Simulation summary

Task: estimate the r²SCAN+rVV10 result for one germanium atom adsorbed on the bare (001) face of β-phase Mo₂N (remark: not checked against measurements; the slab's magnetism may be an artefact).
Answer: adsorption energy referenced to the isolated gas-phase atom (negative if bound) -5.239 eV

Task: estimate the r2SCAN result for silver diffusion by exchange with a vacancy in ruthenium monosilicide (RuSi) in Pm3̄m (replacing ruthenium, with a ruthenium-site vacancy as its partner) (remark: this method missed its lab check; may not be converged with the cell's size; an upper bound).
Answer: Q at fixed vacancy concentration 3.52 eV

Task: estimate the PBE0-D3(BJ)/SMD//B3LYP-D4 result for H₃O⁺-mediated Si–O bond hydrolysis in Si(OSiH₃)(OH)₂–OSiH₃ (SiO₂ cluster model) in aqueous solution (microsolvated by 2 extra waters, 1 mol/L etchant, associative route) (remark: this method missed its lab check; probably too high, as the hydronium must stay beside the bond).
Answer: ΔG of the reactant complex vs. separated reactants (25 °C) 19.3 kJ/mol, ΔG_TS1 referenced to the separate reactants (Si–O bond making and H transfer, T = 25 °C) 83.8 kJ/mol, G(adduct intermediate) − G(separated reactants) at 25 °C 75.2 kJ/mol, relative Gibbs energy of TS2 (Si-O cleavage and H transfer, 25 °C, separated reactants = 0) 86.5 kJ/mol and G_rel of the product complex (25 °C, reference: infinitely separated reactants) 39.7 kJ/mol

Q: What does r²SCAN on r²SCAN+rVV10 geometries give for a C atom (in CO; bonded to O, and to Ir of the surface) of reacted Co(CO)3(NO) (split into C2CoNO3 (on Ir) and CO (on Ir)) on clean (111) surface of iridium (surface concentration Γ = 0.98 nm⁻²) (remark: other products may be lower)?
A: The atoms-in-molecules (AIM) charge on C in the ground state is 1.01 e, the QTAIM charge of C in the presence of the core hole, including the hole's charge is 0.31 e and the extra electrons in the adsorbate's Bader volumes with the core hole relative to the ground state (overestimate of charge transfer) is 1.11.

Q: What does HSE06 on r²SCAN geometries give for an O atom (bonded to 1 In and 2 Ga; to 3 Ga without the defect; 3.76 Å from the defect) at interstitial H (charge -1; as a hydroxyl; nearest metals Ga at 2.1 Å, Ga at 2.3 Å, In at 2.4 Å, Zn at 2.7 Å and Zn at 3.2 Å) in amorphous indium gallium zinc oxide with an atomic ratio of In:Ga:Zn = 2:3:1 (remark: such values missed their lab check; a learned potential made the glass; the structure isn't a minimum in HSE06; metals trap two of the electrons, and in HSE06 such forms are almost never as stable as charge +1)?
A: The ¹⁷O quadrupole coupling C_Q (eQV_zz/h) is 4.90 MHz.

Task: estimate the HSE06 on r²SCAN+rVV10 geometries result for polar orthorhombic (Pca21) Hf0.25Zr0.75O2 with Ca on 6.25% of the cation sites and compensating vacancies on 3.12% of the O sites (stress-free, one quasi-random Zr23Hf7Ca2O62 cell, uniform polarization reversal with the polar and spacer layers swapping roles).
Answer: calculated band gap Eg (at the transition state) 5.18 eV

Q: What does r2SCAN give for migration of the phosphorus interstitial in molybdenum mononitride (MoN) in Pnma (host N pushed off its site and replaced by P in the relaxed initial state) (remark: not checked against measurements; the small cell strains the interstitial, raising its energy; the small cell strains the saddle, raising its energy; a lower path may have been missed; reaching this path from the most stable site may cost more)?
A: The migration energy Em within the (100) plane excluding ZPE is 3.30 eV and the (100) in-plane migration barrier with zero-point correction is 3.28 eV.

Task: estimate the r2SCAN result for an extra Ar atom in amorphous Ta36Si14N50 (in one cell, at the highest saddle of the easiest endless path, with nearby atoms N 2.45, N 2.46, Ta 2.52, N 2.54, N 2.56, Ta 2.58, Ta 2.64, Ta 3.09 Å away) (remark: a learned potential made the glass).
Answer: Bader charge QB of argon -0.09 e, approx. partial volume V_Ar 25.3 Å^3 and largest displacement of any host atom (here Ta) 1.30 Å

Task: estimate the r²SCAN molecular dynamics result for the recoil ejection of SiF2(OH) from the surface of α-cristobalite SiO₂(101) with 4.9 F per nm², after adding 3.7 HF per nm² (13.49 eV center-of-mass recoil of SiF₂(OH) along the outward normal, with its Si atom 1.03 Å below the highest atom and 1 Si-O bond to the substrate, cell area 1.63 nm², T = 0 K, one trajectory).
Answer: net potential-energy increase ΔEp after 124.43 fs 10.88 eV

Q: What does DD-PBE0 give for an O vacancy holding one H in amorphous In-La oxide (In:La = 5:1) (mean over sites) (remark: a learned potential made the glass; not checked against measurements; leaves out levels buried in the valence band, so may be too shallow; some of its traps are shallow in r2SCAN, and may ionise in a larger cell)?
A: The filled KS defect level vs. CBM, q = -1 is -1.53 eV.

Task: estimate the r²SCAN on r²SCAN+rVV10 geometries result for the adsorbed product of the step W(CO)6 → W(CO)5* + CO on hydroxylated monoclinic HfO2(-111), with 2.3 terminal OH and 2.3 bridging OH per nm² (coverage 0.76 per nm²) (remark: the product may have lower forms).
Answer: ΔVL on adsorption with respect to the adsorbate-free substrate 0.45 eV

Q: What does ωB97M-V/SMD//B3LYP-D4 give for the aqueous-phase hydrolysis of the Si-O linkage by water in the Si(OH)₂F-OSi(OH)₃ cluster representing SiO₂ (in water alone, 1 additional explicit solvent water, associative mechanism) (remark: this method missed its lab check)?
A: The electronic energy ΔE of the prereaction complex referenced to the free reactants is -53.8 kJ/mol, the relative electronic energy of TS1 (Si–O bond forming, separated reactants = 0) is -19.9 kJ/mol, the Eel(INT1, adduct) − Eel(separated reactants) is -23.9 kJ/mol, the ΔE_elec of transition state TS2 (2-fold H transfer) vs. separated reactants is 12.6 kJ/mol, the relative electronic energy of the second intermediate (adduct, separated reactants set to zero) is -3.6 kJ/mol and the electronic energy of TS3 (Si-O bond cleavage) relative to the separated reactants is -0.7 kJ/mol.

Q: What does ωB97M-V/SMD//B3LYP-D4 with no outer waters give for the dication [Fe(C₉H₆NO)(H₂O)₄]²⁺ in water (octahedral, sextet, ligand bound by 1 phenolic O and 1 ring N; ligand, in any protonation state: 8-hydroxyquinolinate) (remark: a ligand is largely a radical, so the oxidation state is only formal)?
A: The Wiberg bond order between Fe and the ligand's phenolic O is 0.36, the WBI(Fe–N_ring) is 0.23 and the Fe–O(water) Wiberg bond order is 0.17.

Q: What does r²SCAN+rVV10 give for Zn substituting for Cu at the coincidence interface of Al-terminated θ-CuAl2(001) with two sheets of graphene (one solute atom per 1.08 nm², matched at 3:20 surface cells, rotated by 15°, graphene strained by 3.5% and -0.4%) (remark: the same calculation in r2SCAN missed its lab check; an idealized interface, with no sites tried inside the graphene)?
A: The Rice-Wang change in work of separation per solute atom, solute on the CuAl₂ fracture surface (negative if embrittling) is 0.03 eV and the change in interfacial work of separation ΔW_sep per area, solute on the CuAl₂ side after fracture is 0.00 J/m2.

Task: estimate the HSE06 result for interstitial F in amorphous In-Ga-Zn oxide (In:Ga:Zn = 2:1:2) (mean over 4 sites with 1 In + 2 Zn around the defect's anion) (remark: a learned potential made the glass; not checked against measurements; a lower hop is often missed; one hop doesn't show how mobile it is).
Answer: lowest single-hop migration barrier of F, charge -1 0.84 eV

Q: What does rev-vdW-DF2 give for solid Pb(C9H16NS2)2 (C9H16NS2 has SMILES CCN(C(=S)[S-])C1CCCCC1) (molecular crystal, space group P-1, 2 formula units per primitive cell) (remark: this method missed its lab check on differences between like compounds; this functional's sublimation energies depend on the pseudopotentials)?
A: The electronic sublimation energy (no vibrational corrections) is 200.3 kJ/mol, the enthalpy change on sublimation at 298 K is 198.0 kJ/mol, the energy cost of breaking up the lattice into free molecules without geometry relaxation is 219.7 kJ/mol and the energy change upon gas-phase geometry optimization of a molecule extracted from the crystal is -19.4 kJ/mol.

Task: estimate the r²SCAN with HSE06 band edges result for Ta on Al's site in Ga3AlP4 in P-43m (an ordered alloy) (remark: a charge may not be stable).
Answer: lower end of the stable charge-state range -1 e

Q: What does r2SCAN give for dissolved Ru in HfC in Fm-3m (rich limits set by the pure elements or spontaneous vacancies, ignoring other compounds) (remark: not checked against measurements)?
A: The activation energy for interstitial diffusion at equilibrium under Hf-rich conditions, referenced to the most stable site is 6.04 eV and the activation energy for interstitial diffusion at equilibrium under C-rich conditions, referenced to the most stable site is 7.49 eV.

Q: What does rev-vdW-DF2 give for an ordered monolayer of the alkene C9H10 (Si-H* + R-CH=CH2 → Si-CH2CH2R*, R = benzyl) on (111)-oriented silicon passivated with one hydrogen atom on each topmost atom (grafting density 3.91 molecules/nm², 2 per simulation cell) (remark: this kind of calculation missed its lab check; such changes were mostly too negative)?
A: The coating-induced work function change Δφ from the vacuum level shift under flat-band conditions is -0.65 eV.

Task: estimate the r²SCAN+rVV10 result for hexafluorobutadiene adsorbed on Ge(100)-(2×1), with one Cl on each dimer atom (intact molecule, surface coverage 0.78 nm^-2) (remark: not checked against measurements).
Answer: adsorption energy, negative when adsorption is favourable -0.34 eV

Task: estimate the B2GP-PLYP-D3(BJ)//ωB97X-D3(BJ) result for gaseous Cr(CO)5(OH2) (name: aquapentacarbonylchromium) (remark: not checked against measurements; the double hybrid and the other functionals disagree; spin-contaminated).
Answer: vertical electron affinity -0.16 eV

Q: What does RPBE//rev-vdW-DF2 give for the reaction N2H4* → NH2NH* + H* on Rh(111) precovered with 1.3 hfac per nm² (1.57 nm² cell, hfac: hexafluoroacetylacetonate)?
A: The barrier height from the adsorbed reactant to the transition state is 1.15 eV and the reverse reaction barrier with respect to separately adsorbed products is 1.28 eV.

Q: What does RPBE give for a 2-atom Sb cluster on bare TaC(100) (unreacted with the surface) (remark: the same calculation in r2SCAN+rVV10 missed its lab check; the flat form may be barely stable, or a saddle)?
A: The energy difference between heaped or upright and flat-lying structures (former minus latter) is 1.14 eV.

Q: What does r2SCAN give for an O atom (bonded to 1 In and 3 Zn at 1.92 to 2.21 Å) in amorphous indium gallium zinc oxide with an atomic ratio of In:Ga:Zn = 1:3:6 (defect-free quenched configuration #5) (remark: such values missed their lab check; a learned potential made the glass)?
A: The ¹⁷O quadrupole coupling C_Q (eQV_zz/h) is 1.87 MHz and the electric field gradient asymmetry parameter is 0.82.

Q: What does PBE0-D3(BJ)//ωB97X-D3(BJ) give for the gas-phase dissociative ionization e⁻ + S(OH)(OtBu) → S(OtBu) + OH⁺ + 2 e⁻ (remark: not checked against measurements)?
A: The thermodynamic threshold (T = 0 K) is 15.96 eV.

Q: What does ωB97M-V/SMD//B3LYP-D4 give for H₃PO₄-assisted hydrolysis of the Si–Ge bond in the SiGe cluster model SiH(GeH₃)₂-GeH₃ in aqueous solution (microsolvated by 3 additional H2O, c(etchant) = 1 mol/L, direct path without an adduct) (remark: this method missed its lab check)?
A: The electronic energy ΔE of the prereaction complex referenced to the free reactants is -30.0 kJ/mol, the electronic energy of the first transition state relative to the separated reactants (Si-O forms, Si-Ge breaks and 2 H transfers) is 81.7 kJ/mol, the electronic energy of the reaction intermediate (bond broken, new group bound to the centre) relative to the isolated reactants is 68.1 kJ/mol, the ΔE_elec of transition state TS2 (3-fold H transfer) vs. separated reactants is 87.4 kJ/mol and the ΔE_elec of the product complex vs. separated reactants is -59.7 kJ/mol.

Task: estimate the RPBE result for Al substituting for Ta at the (10-12) twin boundary in WC-type TaN (one solute atom per 0.69 nm²) (remark: not checked against measurements).
Answer: solute-induced change in the work of separation per solute atom in the Rice-Wang model, solute staying where cleavage leaves it (negative = embrittling) -0.39 eV

Task: estimate the one-shot HSE06 on r²SCAN+rVV10 orbitals and geometries result for an unsupported (100) nanosheet comprising 6 cationic layers of orthorhombic Pca21-ZrO₂ (polar axis ∥ c, uncapped, 1×2 cell, Zr-site Ca doping in the first subsurface cation plane, 1 Ca and 1 O vacancy per 51 Å²) (remark: the same calculation in r2SCAN+rVV10 missed its lab check; the doped film is only metastable with the dopants in the middle; includes a rearrangement of a face with the dopants in the middle).
Answer: segregation energy of calcium relative to the middle of the film, negative if favourable -0.511 eV per Ca

Task: estimate the LDA result for tin-doped HfO₂ in the polar Pca2_1 phase, Sn on 6.25% of cation sites ((001) layer, +2% biaxial strain, one quasi-random Hf₃₀Sn₂O₆₄ structure, lowest polarization-inversion path found with no constraint on the path, 32 formula units) (remark: not checked against measurements; the path passes a structure below both polar states; its saddle is one of uniform reversal).
Answer: polarisation switching barrier 16.7 meV per formula unit

Q: What does r²SCAN+rVV10//rev-vdW-DF2 give for the dissociation of adsorbed NH₃ into NH₂* and H* on Ru(101̄5) bearing 1.2 2,3-dimethyl-1,3-butadiene per nm² (1.69 nm² cell, dmbd: 2,3-dimethylbutadiene) (remark: the same calculation in rev-vdW-DF2 missed its lab check on clean surfaces' barriers; any barrier to entering the layer is left out)?
A: The saddle-point energy with respect to the gaseous reactant is -0.58 eV.

Task: estimate the r2SCAN result for Sb at an Zr site in a-Ni₅₀Zr₅₀ (averaged over sites) (remark: a learned potential made the glass).
Answer: Bader effective charge of Sb, positive for electron loss -0.69 e, Sb Bader volume 23.8 Å^3, Sb magmom 0 μ_B and shortest interatomic distance from Sb 2.57 Å

Q: What does r²SCAN+rVV10//rev-vdW-DF2 give for MoCpN(CO) adsorbed on Mo(110) precovered with 10.7 O per nm² (1.12 nm² cell) (remark: the same calculation in rev-vdW-DF2 missed its lab check on clean surfaces; the layer rearranges into a higher form than its reference, and a lower one may exist; the layer has a lower arrangement that the search missed)?
A: The formation energy referenced to solid Mo and gas-phase CH₄, H₂O, NH₃ and H₂ is 5.56 eV and the adsorption energy relative to that on the clean surface (positive = destabilized) is 1.45 eV.